Calculated properties

Crystal	Space group	Theory	Signed inversion gap at the G0W0 level (negative when bands are inverted) [eV]	G0W0 class margin [eV]
rhombohedral AgBiTe2	R-3m	G₀W₀@HSE06 with spin-orbit coupling	0.47	0.47